Si0.5Ge0.5(100)-(2×1), with one Cl on each dimer atom, recoil ejection of SiCl from the surface, kick 25° from the outward normal at a random open azimuth to the group SiCl as a whole, which has 3 Si-Ge bonds to the surface and whose Si lies 2.03 Å below the highest atom, 1.22 nm² cell at 0 K, one trajectory after a recoil of 7.851 eV by r2SCAN molecular dynamics => change in SiCl height from 0 to 12.3 fs 0.53 Å, change in SiCl height from 0 to 26.2 fs 1.04 Å, change in SiCl height from 0 to 43.06 fs 1.53 Å, change in SiCl height from 0 to 63.68 fs 2.04 Å, change in SiCl height from 0 to 86.32 fs 2.55 Å, change in SiCl height from 0 to 109.57 fs 3.03 Å